DFT results

monoclinic Ag4TeSe2S3 (space group C2/m) | DFT-r2SCAN (remark: doubtful: the cell and its end members may not have kept one structure) | E_mix (ref. Ag4TeSe5 and Ag4TeS5, both I4/m): 6.483 meV per atom